Computed values

Crystal	Space group	System	Theory	Result
monoclinic Sc2Cu2Zn3	C2/m	-	r2SCAN meta-GGA	lattice constant a 9.048 Å; lattice constant b 4.124 Å; lattice constant c 6.351 Å; density 6.234 g/cm³; mean distance to the nearest neighbour 2.539 Å; β of the conventional cell 111.8 °
Tl2PdBr4	P4/mmm	-	r2SCAN meta-GGA	lattice constant a 7.498 Å; lattice constant c 4.339 Å
infinite-layer LaNiO2	-	Sn dopant on a Ni site (SnNi), on 1 of 8 sublattice sites	r2SCAN meta-GGA	lattice constant a 4.007 Å; lattice constant c 3.358 Å; mean distance from the doped site to its 4 nearest neighbours 2.131 Å; change in volume per atom 2.614 %
orthorhombic InGa3Al2P6	Pmm2	-	r2SCAN meta-GGA	lattice constant a 3.906 Å; lattice constant b 3.909 Å; lattice constant c 16.63 Å
ScIn3S6	R3	Se substituting for S (site 2 of 2), 1 in 18	r2SCAN meta-GGA	lattice constant a 6.582 Å; lattice constant c 17.75 Å; mean distance from the doped site to its 4 nearest neighbours 2.716 Å; change in volume per atom 0.693 %
Sc3MoO6	R-3	Hf substituting for Sc, 1 in 12	HSE06 hybrid DFT	lattice constant a 8.962 Å; lattice constant c 10.36 Å; mean distance from the doped site to its 6 nearest neighbours 2.129 Å; change in volume per atom 0.268 %
orthorhombic Co3Cu3Sn2	Pmmm	-	DFT (PBEsol)	lattice constant a 3.763 Å; lattice constant b 3.791 Å; lattice constant c 7.223 Å; density 9.749 g/cm³; mean distance to the nearest neighbour 2.604 Å; mean distance from Co to its 12 nearest neighbours 2.630 Å
trigonal HfCo6Ge4Si2	P312	Zn dopant on a Ge site (ZnGe) (site 1 of 3), on 1 of 12 sublattice sites	r2SCAN meta-GGA	lattice constant a 4.942 Å; lattice constant c 7.637 Å; mean distance from the doped site to its 6 nearest neighbours 2.417 Å; change in volume per atom -0.074 %
tetragonal CaRuO4	I41/amd	La dopant on a Ca site (LaCa), on 1 of 6 sublattice sites	r2SCAN meta-GGA	lattice constant a 7.398 Å; lattice constant c 6.567 Å; mean distance from the doped site to its 8 nearest neighbours 2.482 Å; change in volume per atom 1.792 %
orthorhombic Si4CGe3	Pmm2	-	r2SCAN meta-GGA	lattice constant a 3.694 Å; lattice constant b 7.454 Å; lattice constant c 5.236 Å; density 3.942 g/cm³; mean distance to the nearest neighbour 2.157 Å; mean distance from Ge to its 4 nearest neighbours 2.369 Å
MnPd12Au3	P4/mmm	-	r2SCAN meta-GGA	lattice constant a 3.941 Å; lattice constant c 15.86 Å
monoclinic Pb4Cd3SnSe8	Pm	-	r2SCAN meta-GGA	lattice constant a 8.463 Å; lattice constant b 4.203 Å; lattice constant c 12.18 Å
tetragonal LaHf2Pd9	P4/mmm	Ti dopant on a Hf site (TiHf), on 1 of 4 sublattice sites	r2SCAN meta-GGA	lattice constant a 4.043 Å; lattice constant c 12.11 Å; mean distance from the doped site to its 12 nearest neighbours 2.791 Å; change in volume per atom -0.962 %
orthorhombic In2BPAs2	Imm2	-	r2SCAN meta-GGA	lattice constant a 3.850 Å; lattice constant b 3.899 Å; lattice constant c 17.66 Å; density 5.278 g/cm³; mean distance to the nearest neighbour 2.376 Å; shortest distance between two atoms 2.181 Å
monoclinic Zr2TiVS8	P2/m	Cl dopant on a S site (Cl_S) (site 4 of 4), on 1 of 16 sublattice sites	r2SCAN+D3(BJ)	lattice constant a 6.162 Å; lattice constant b 3.555 Å; lattice constant c 11.49 Å; mean distance from the doped site to its 3 nearest neighbours 2.597 Å; change in volume per atom 2.222 %
monoclinic titanium trisulfide	P21/m	Co dopant on a S site (CoS) (site 3 of 3), on 1 of 24 sublattice sites	r2SCAN+rVV10	lattice constant a 4.967 Å; lattice constant b 3.389 Å; lattice constant c 8.866 Å; mean distance from the doped site to its 4 nearest neighbours 2.619 Å; change in volume per atom -0.387 %
scheelite-type lutetium orthovanadate	I41/a	Pb dopant on a vanadium site (Pb_V), on 1 of 4 sublattice sites	r2SCAN meta-GGA	lattice constant a 5.083 Å; lattice constant c 10.98 Å; mean distance from the doped site to its 4 nearest neighbours 2.046 Å; change in volume per atom 4.538 %
trigonal Ti2W7	P-3m1	-	r2SCAN meta-GGA	lattice constant a 4.478 Å; lattice constant c 8.190 Å
trigonal VPt3S8	P-3m1	Fe dopant on a Pt site (Fe_Pt) (site 1 of 2), on 1 of 9 sublattice sites	r2SCAN+rVV10	lattice constant a 3.488 Å; lattice constant c 20.79 Å; mean distance from the doped site to its 6 nearest neighbours 2.297 Å; change in volume per atom -1.724 %
Cs3TeO4F	P-43m	-	HSE06 hybrid DFT	lattice constant a 6.219 Å; density 4.207 g/cm³; mean distance to the nearest neighbour 2.386 Å; mean distance from Te to its 4 nearest neighbours 1.813 Å
tetragonal MgYPt6	P4/mmm	-	r2SCAN meta-GGA	lattice constant a 4.026 Å; lattice constant c 7.999 Å
tetragonal Ba4SbTe2Br	I4/mmm	-	HSE06 hybrid DFT	lattice constant a 6.989 Å; lattice constant c 14.13 Å; density 4.840 g/cm³; mean distance to the nearest neighbour 3.453 Å; shortest distance between two atoms 3.382 Å
half-Heusler TiCoAs	F-43m	-	HSE06 hybrid DFT	lattice constant a 5.527 Å; density 7.149 g/cm³; mean distance to the nearest neighbour 2.393 Å; mean distance from Co to its 8 nearest neighbours 2.393 Å
Zr2PdNi2	-	(100) surface slab, slab thickness of about 10 Å, surface indexed in the ordered cell	DFT (PBEsol)	lattice constant a 3.269 Å; lattice constant b 6.895 Å; mean distance to the nearest neighbour 2.530 Å; height between the outermost atoms 8.805 Å
tetragonal Y2CuZnAs2O2	P-4m2	-	r2SCAN meta-GGA	lattice constant a 3.864 Å; lattice constant c 9.001 Å
monoclinic CdSn5Se6	C2/m	-	r2SCAN meta-GGA	lattice constant a 7.331 Å; lattice constant b 12.63 Å; lattice constant c 7.357 Å
trigonal Hf2VC3	P-3m1	-	r2SCAN meta-GGA	lattice constant a 3.174 Å; lattice constant c 7.727 Å; density 10.93 g/cm³; mean distance to the nearest neighbour 2.222 Å; shortest distance between two atoms 2.165 Å
brownmillerite dicalcium aluminate	-	In dopant on an Al site (InAl) (4-fold site), on 1 of 8 sublattice sites	r2SCAN meta-GGA	lattice constant a 14.73 Å; lattice constant b 5.387 Å; lattice constant c 5.238 Å; mean distance from the doped site to its 4 nearest neighbours 2.023 Å; change in volume per atom 2.390 %
tetragonal TlS	I4/mcm	Zn substituting for Tl (4-fold site), 1 in 16	r2SCAN meta-GGA	lattice constant a 7.771 Å; lattice constant c 6.841 Å; mean distance from the doped site to its 4 nearest neighbours 2.395 Å; change in volume per atom -3.337 %
anti-Th3P4-type Gd4Sb3	-	-	DFT (PBEsol)	lattice constant a 9.180 Å
tetragonal ordered In0.5Ga0.375Al0.125Se	P-42m	-	r2SCAN meta-GGA	lattice constant a 8.240 Å; lattice constant c 6.082 Å
triclinic arsenic telluride	P-1	Bi dopant on an As site (BiAs) (3-fold site), on 1 of 20 sublattice sites	rVV10	lattice constant a 4.148 Å; lattice constant b 7.589 Å; lattice constant c 10.23 Å; mean distance from the doped site to its 3 nearest neighbours 3.055 Å; change in volume per atom 1.019 %